scalar-relativistic r²SCAN run on isolated neutral Mg–Ti atom pair, projectile: Mg, target: Ti at rest, energy: lab frame, scattering: classical, potential: repulsive part, state: lowest found (remark: not checked against measurements) finished: nuclear stopping cross-section Sn(E) at E = 151 eV = 208 eV Å², nuclear stopping cross-section Sn(E) at E = 452 eV = 329 eV Å², nuclear stopping cross-section Sn(E) at E = 1508 eV = 489 eV Å², nuclear stopping cross-section Sn(E) at E = 4523 eV = 648 eV Å²
ωB97M-V//ωB97X-D3(BJ) run on production of OH⁻ plus HfCl₃ by dissociative attachment of a free electron to vapor-phase HfCl₃(OH) (remark: not checked against measurements) finished: Eth (thermochemical, 0 K) = 4.08 eV